formula & symmetry & theory & result \\
\hline
AlBiPd$_2$ & P4/mmm & r2SCAN meta-GGA & bare intraband plasma frequency ħω_p 6.35 eV; minimum unscreened ħω_p over polarizations 4.96 eV; ħω of the lowest plasmon 11.62 eV; Q$_{LSP}$ (−ε′/ε″) at 633 nm 0.18; solar absorptivity of the opaque material 34 %; luminous transmittance of a 10 nm thick film 18 % \\
MoRh$_{6}$Pt$_{2}$ & #12 & r2SCAN meta-GGA & bare intraband plasma frequency ħω_p 4.67 eV; minimum unscreened ħω_p over polarizations 4.54 eV; ħω of the lowest plasmon 9.13 eV; Q$_{LSP}$ (−ε′/ε″) at 633 nm 0.74; solar absorptivity of the opaque material 21 %; luminous transmittance of a 10 nm thick film 9 % \\
Li13Cd3 & Amm2 & r2SCAN meta-GGA & bare intraband plasma frequency ħω_p 4.85 eV; minimum unscreened ħω_p over polarizations 4.65 eV; ħω of the lowest plasmon 8.14 eV; Q$_{LSP}$ (−ε′/ε″) at 633 nm 2.7; solar absorptivity of the opaque material 17 %; luminous transmittance of a 10 nm thick film 53 % \\
Zr6IrBi2 & P-62m & r2SCAN meta-GGA & bare intraband plasma frequency ħω_p 3.31 eV; minimum unscreened ħω_p over polarizations 2.02 eV; ħω of the lowest plasmon 16.29 eV; solar absorptivity of the opaque material 45 %; luminous transmittance of a 10 nm thick film 23 %; energy width ΔE of the hyperbolic window 0.00 eV \\
Zr6CuO & P-1 & r2SCAN meta-GGA & bare intraband plasma frequency ħω_p 2.72 eV; minimum unscreened ħω_p over polarizations 2.19 eV; ħω of the lowest plasmon 15.67 eV; solar absorptivity of the opaque material 42 %; luminous transmittance of a 10 nm thick film 21 %; energy width ΔE of the hyperbolic window 0.00 eV \\
ErRhGa & #62 & r2SCAN meta-GGA & bare intraband plasma frequency ħω_p 3.93 eV; minimum unscreened ħω_p over polarizations 2.15 eV; ħω of the lowest plasmon 14.68 eV; Q$_{LSP}$ (−ε′/ε″) at 633 nm 0.10; solar absorptivity of the opaque material 40 %; luminous transmittance of a 10 nm thick film 28 % \\
Li$_{4}$MgCd$_{3}$ & #115 & r2SCAN meta-GGA & bare intraband plasma frequency ħω_p 6.86 eV; minimum unscreened ħω_p over polarizations 6.63 eV; ħω of the lowest plasmon 2.41 eV; spectral width of the transmission window above the plasmon 0.00 eV; Q$_{LSP}$ (−ε′/ε″) at 633 nm 4.5; solar absorptivity of the opaque material 21 % \\
TmSnGe & #63 & r2SCAN meta-GGA & bare intraband plasma frequency ħω_p 5.53 eV; minimum unscreened ħω_p over polarizations 3.83 eV; ħω of the lowest plasmon 15.13 eV; Q$_{LSP}$ (−ε′/ε″) at 633 nm 0.13; solar absorptivity of the opaque material 39 %; luminous transmittance of a 10 nm thick film 27 % \\
HgBiSb & #12 & r2SCAN+rVV10 & bare intraband plasma frequency ħω_p 5.00 eV; minimum unscreened ħω_p over polarizations 3.14 eV; ħω of the lowest plasmon 7.16 eV; Q$_{LSP}$ (−ε′/ε″) at 633 nm 3.2; solar absorptivity of the opaque material 13 %; luminous transmittance of a 10 nm thick film 27 % \\
Y$_{3}$Ir$_{2}$Si$_{4}$ & #12 & r2SCAN meta-GGA & bare intraband plasma frequency ħω_p 2.83 eV; minimum unscreened ħω_p over polarizations 2.21 eV; ħω of the lowest plasmon 17.25 eV; solar absorptivity of the opaque material 49 %; luminous transmittance of a 10 nm thick film 30 %; energy width ΔE of the hyperbolic window 0.00 eV \\
BaHfZn$_{4}$ & #191 & r2SCAN meta-GGA & bare intraband plasma frequency ħω_p 3.60 eV; minimum unscreened ħω_p over polarizations 1.83 eV; ħω of the lowest plasmon 11.41 eV; solar absorptivity of the opaque material 46 %; luminous transmittance of a 10 nm thick film 28 %; energy width ΔE of the hyperbolic window 0.00 eV \\
CaRhBi$_{2}$ & #129 & r2SCAN+rVV10 & bare intraband plasma frequency ħω_p 5.74 eV; minimum unscreened ħω_p over polarizations 1.72 eV; ħω of the lowest plasmon 13.95 eV; Q$_{LSP}$ (−ε′/ε″) at 633 nm 0.62; solar absorptivity of the opaque material 34 %; luminous transmittance of a 10 nm thick film 35 % \\
MgInGa & #216 & r2SCAN meta-GGA & bare intraband plasma frequency ħω_p 4.53 eV; ħω of the lowest plasmon 12.29 eV; solar absorptivity of the opaque material 39 %; luminous transmittance of a 10 nm thick film 7 %; mean imaginary part of the interband dielectric function from 800 to 2500 nm 21 \\
LiZrP & #139 & r2SCAN meta-GGA & bare intraband plasma frequency ħω_p 3.94 eV; minimum unscreened ħω_p over polarizations 3.10 eV; ħω of the lowest plasmon 17.97 eV; solar absorptivity of the opaque material 50 %; luminous transmittance of a 10 nm thick film 35 %; energy width ΔE of the hyperbolic window 0.00 eV \\
ScTa3Ru4 & Pmmm & r2SCAN meta-GGA & bare intraband plasma frequency ħω_p 4.38 eV; minimum unscreened ħω_p over polarizations 3.55 eV; ħω of the lowest plasmon 15.67 eV; solar absorptivity of the opaque material 45 %; luminous transmittance of a 10 nm thick film 18 %; energy width ΔE of the hyperbolic window 0.00 eV \\
Sc$_{3}$Cu$_{2}$Ga$_{2}$ & #71 & r2SCAN meta-GGA & bare intraband plasma frequency ħω_p 3.95 eV; minimum unscreened ħω_p over polarizations 2.25 eV; ħω of the lowest plasmon 13.65 eV; Q$_{LSP}$ (−ε′/ε″) at 633 nm 0.40; solar absorptivity of the opaque material 41 %; luminous transmittance of a 10 nm thick film 37 % \\